DFT results

Within r²SCAN, an O atom (bonded to 1 In, 1 Ga and 1 Zn; 3.73 Å from the defect) at interstitial H (charge -1; as H on metal; nearest metals Zn at 1.6 Å, Ga at 2.0 Å, Zn at 2.2 Å, Zn at 2.8 Å and Ga at 2.9 Å) in a-InGaZnO<sub>4</sub> obtained at a quenching rate of 3 K ps⁻¹ (remark: such values missed their lab check; a learned potential made the glass; usually not the lowest form at this charge) is found to have a quadrupole coupling C_Q of ¹⁷O of 4.56 MHz and a field-gradient asymmetry η of 0.57.